The reaction [C4H7O2]* + Hf(NMe2)4 → NMe2* + [C4H7O2]Hf(NMe2)3* (Hf(NMe2)4 = tetrakis(dimethylamido)hafnium) at a full inhibitor layer of butanoic acid (bound by nPrCOOH → C4H7O2* + ½ H2; 6.1 per nm²) on bare Cu(111) slab (1.48 nm² surface unit cell, gas-phase pressure of 10 Pa) was studied in transition-state theory on r2SCAN+rVV10 (remark: not checked against measurements; a surface atom is drawn up, over an unknown barrier; from a constrained structure, not a true saddle; the final products' energy is unknown; with estimated vibrations), where its log10 of the net turnover frequency in s⁻¹ at 150 °C, neglecting competing reactions equals -43.8, its log10 of the net turnover frequency in s⁻¹ at 250 °C, neglecting competing reactions equals -36.5 and its log10 of the net turnover frequency in s⁻¹ at 350 °C, neglecting competing reactions equals -31.5.
Within transition-state theory on optB88-vdW//r2SCAN+rVV10, the reaction O-[C3H9Si]* + CoCp(CO)2 → O-Co(CO)2* + [C3H9Si]C5H5 (CoCp(CO)2 = dicarbonyl(cyclopentadienyl)cobalt) at a full inhibitor layer of (dimethylamino)trimethylsilane (bound by SiMe3(NMe2) + H* → SiC3H9* + C2H7N; 2.8 per nm²), less one molecule per cell, on amorphous SiO<sub>2</sub> with 4.1 OH/nm² (1.45 nm² surface unit cell, gas-phase pressure of 10 Pa) (remark: not checked against measurements; from a constrained structure, not a true saddle; one patch of a glass that a learned potential made; the final products' energy is unknown; the slab has a lower form; with estimated vibrations) is found to have a log10 of the net turnover frequency in s⁻¹ at 150 °C, neglecting competing reactions of -40.3, a log10 of the net turnover frequency in s⁻¹ at 250 °C, neglecting competing reactions of -32.7 and a log10 of the net turnover frequency in s⁻¹ at 350 °C, neglecting competing reactions of -27.5.
The reaction [C5H8O2]H* + RuO4 → [C5H8O2]ORuO2(OH)* at a full inhibitor layer of pivalic acid (bound by tBuCOOH → C5H9O2* + ½ H2; 3.9 per nm²) on clean TiN (100) facet (1.78 nm² surface unit cell, gas-phase pressure of 10 Pa) was studied in transition-state theory on r2SCAN+rVV10 (remark: not checked against measurements; an unconfirmed saddle; each molecule is taken to wait as the bound ion; its electronic state is in doubt; the adsorbed precursor is ionized, so this holds only at about one per cell; the reference layer relaxed to a lower form; with estimated vibrations), where its log10 of the net turnover frequency in s⁻¹ at 250 °C, neglecting competing reactions equals -5.2.
The reaction O-H* + Y(MeCp)3 → O-Y(MeCp)2* + MeCpH (Y(MeCp)3 = tris(methylcyclopentadienyl)yttrium) at a full inhibitor layer of aniline (bound by aniline + OH* → C6H6N* + H2O; 4.2 per nm²), less one molecule per cell, on amorphous HfO<sub>2</sub> with 6.7 OH/nm² (1.19 nm² surface unit cell, gas-phase pressure of 10 Pa) was studied in transition-state theory on r2SCAN+rVV10 (remark: not checked against measurements; a surface atom is drawn up, over an unknown barrier; an unconfirmed saddle; one patch of a glass that a learned potential made; with estimated vibrations), where its log10 of the net turnover frequency in s⁻¹ at 150 °C, neglecting competing reactions equals -20.7, its log10 of the net turnover frequency in s⁻¹ at 250 °C, neglecting competing reactions equals -17.4 and its log10 of the net turnover frequency in s⁻¹ at 350 °C, neglecting competing reactions equals -15.1.
The reaction CoCp2 → Co(C5H5)* + C5H5* (CoCp2 = bis(cyclopentadienyl)cobalt) at a full inhibitor layer of butanethiol (bound by BuSH → C4H9S* + ½ H2; 5.7 per nm²), less one molecule per cell, on bare Ru(0001) (1.57 nm² cell, gas at 10 Pa) was studied in transition-state theory on r2SCAN+rVV10 (remark: not checked against measurements; an upper limit; from a constrained structure, not a true saddle; the final products' energy is unknown; the true top may be higher; with estimated vibrations), where its log10 of the net turnover frequency in s⁻¹ at 150 °C, neglecting competing reactions equals -11.6, its log10 of the net turnover frequency in s⁻¹ at 250 °C, neglecting competing reactions equals -9.6 and its log10 of the net turnover frequency in s⁻¹ at 350 °C, neglecting competing reactions equals -8.2.
The reaction Hf(MeCp)2Me2 → Hf(MeCp)Me2* + MeCp* (Hf(MeCp)2Me2 = dimethylbis(methylcyclopentadienyl)hafnium) at a full inhibitor layer of acetylacetone (enol) (bound by Hacac → C5H7O2* + ½ H2; 2.7 per nm²) on bare W(110) slab (1.48 nm² surface unit cell, gas-phase pressure of 10 Pa) was studied in transition-state theory on rev-vdW-DF2//r2SCAN+rVV10 (remark: not checked against measurements; from a constrained structure, not a true saddle; the final products' energy is unknown; the inhibitors move aside, over an unknown barrier; with estimated vibrations), where its log10 of the net turnover frequency in s⁻¹ at 150 °C, neglecting competing reactions equals -82.1, its log10 of the net turnover frequency in s⁻¹ at 250 °C, neglecting competing reactions equals -67.0 and its log10 of the net turnover frequency in s⁻¹ at 350 °C, neglecting competing reactions equals -56.7.